DFT results

Mn2Sb3 (R-3c, #167) | r²SCAN | mean Bader charge (Mn) 0.55 e | mean Bader charge (Sb) -0.37 e